When TlSbO2 (P4mm, #99) is calculated with hybrid DFT (HSE06), the ΔH_f is -1.0 eV atom⁻¹.